DFT results

With r2SCAN+rVV10, we obtain for ThSiSe (I4/mmm) a net magnetization of 0.00 μB per atom.
Calculations on Cr in dilute solid solution in SnGe3 (P-4m2, No. 115) with PBEsol yield a Cr solution energy E_sol of 1.99 eV, an enthalpy of solution of Cr at saturation of 2.21 eV and a lattice volume change per dissolved chromium atom of -3.7 Å3.
With r2SCAN, we obtain for SnSr2Se4 (Ama2, No. 40) an E_f of -1.54 eV atom⁻¹.
With r2SCAN, we obtain for Sc4Si2N (001) (I4/mmm, No. 139) a surface energy γ of 0.95 J/m^2.